Calculated properties

We ran PBEsol at r²SCAN's lattice on C on Si's site next to N on O's site in alpha-quartz SiO2 (space group P3221) (charge 0, C1 symmetry, local vibrational mode: the 3rd highest of 4, in a phonon gap) (remark: its lab check passed, but had no case like this; may lie within the host's longitudinal optical band) and found that its ν_harm is 878 cm-1. We ran DFT (PBEsol) on the band of the skeletal bend at B bonded to two Cl and Si (mixed with the skeletal bend at Si bonded to B and three Si; motion of the slab's own bonds; one mode per cell) at the reacting site after the step Si-H* + BCl3 → Si-BCl2* + HCl on Si(100)-(2×1):H with one H bonded to each Si of every dimer (in-plane cell area of 1.2 nm²) (remark: not checked against measurements; the product may have lower forms; less sure, as it couples to atoms that were held; rough, from few k-points) and found that its in-plane IR intensity per cell (x + y) is 27 km/mol. When cleavage of the CClI–Br bond in gas-phase CClBrI is calculated with r²SCAN-D4//ωB97X-D3(BJ) (remark: not checked against measurements), the dissociation energy at 0 K is 2.52 eV. When a free-standing brookite TiO2(100) slab with 6 cation layers (top and bottom surfaces each with 4 H2O added per 28 Å², Miller indices of the 9.2 × 5.4 × 5.1 Å cell) is calculated with r²SCAN+rVV10 (remark: not checked against measurements), the mean metal–ligand bond distance ⟨d⟩ in metal layer 1 numbered from the surface and averaged over the two faces is 1.925 Å, the mean metal–ligand bond distance ⟨d⟩ in metal layer 2 numbered from the surface and averaged over the two faces is 1.944 Å and the mean metal–ligand bond distance ⟨d⟩ in metal layer 3 numbered from the surface and averaged over the two faces is 1.944 Å.